Simulation summary

Q: What does DFT-r2SCAN give for neutral titanium on the copper site (site 2 of 2) in Ti$_5$Cu$_3$ (P4/mmm, no. 123) (32-site supercell)?
A: The density of states within about 0.4 eV of the Fermi energy is 0.866 states/eV per atom.

Q: What does optB88-vdW give for Y$_4$Ru$_4$Ga (C2/m, no. 12)?
A: The density of states within about 0.4 eV of the Fermi energy is 0.836 states/eV per atom.

Q: What does DFT-r2SCAN give for CuAl5 (P-3m1)?
A: The density of states within about 0.4 eV of the Fermi energy is 0.374 states/eV per atom.

Q: What does DFT-PBEsol give for neutral chromium on the copper site in Cu$_2$Cr$_3$SbSe$_8$ (R$\bar{3}$m, no. 166) (28-site supercell)?
A: The density of states within about 0.4 eV of the Fermi energy is 0.311 states/eV per atom, the spin polarization near the Fermi level is 54.64 %, the net spin magnetisation per cell is 19.65 μB and the maximum local spin moment is 3.100 μB.

Q: What does r2SCAN+D3(BJ)-ATM+SOC give for a neutral vacant platinum site (site 2 of 2) in ordered TiPtS$_{1.5}$Se$_{2.5}$ (Pm, no. 6) (24-site supercell)?
A: The density of states within about 0.4 eV of the Fermi energy is 0.313 states/eV per atom.

Task: estimate the DFT-PBEsol result for a niobium dopant on a tungsten site (15-fold site) in W$_3$CoB$_3$ (Cmcm, no. 63) (1 of 18 replaced).
Answer: density of states within about 0.4 eV of the Fermi energy 0.438 states/eV per atom

Q: What does DFT (LDA) give for neutral tantalum on the silicon site in TaNb$_2$SiC$_4$ (P3m1, no. 156) (32-site supercell)?
A: The density of states within about 0.4 eV of the Fermi energy is 0.407 states/eV per atom.

Q: What does DFT-HSE06 give for a phosphorus dopant on a selenium site in MoCu$_3$Se$_4$ (P$\bar{4}$3m, no. 215) (1 of 16 replaced)?
A: The density of states within about 0.4 eV of the Fermi energy is 0.456 states/eV per atom.